{"formula": "CdHg4S2Se3", "sg": "Cm, monoclinic", "xc": "PET-MAD-S 1.6 (machine-learned potential)", "Hill shear modulus [GPa]": 13.48, "VRH-averaged elastic modulus E [GPa]": 37.09, "maximum phonon frequency at Γ (simulation cell) [1/cm]": 264.1, "mixing enthalpy with respect to Cm Cd5S2Se3 and Cm Hg5S2Se3 [meV atom⁻¹]": -4.048, "Poisson's ratio (Voigt–Reuss–Hill average)": 0.375, "longitudinal wave velocity of the polycrystalline aggregate [km s⁻¹]": 3.068}
{"formula": "Sr5Ga2Al3Sn", "sg": "P-6m2, hexagonal", "case": "neutral Ga-on-Al antisite (Ga_Al), 33-atom cell, from the pure elements", "xc": "DFT-PBEsol", "defect formation enthalpy ΔH_f [eV]": -0.22}
{"formula": "BaGeAs2", "sg": "I-42d, tetragonal", "xc": "r²SCAN+D3(BJ)-ATM", "conduction-band effective mass [mₑ]": 0.33}
{"formula": "tetragonal VIr", "case": "Pd-on-vanadium substitution (Pd_V), 1 in 16", "xc": "DFT-r2SCAN", "electron spin polarization in an energy window around E_F [%]": 0.45, "total spin magnetic moment of the cell [μ_B]": 3.381, "largest local spin magnetic moment μ_spin [μ_B]": 1.082}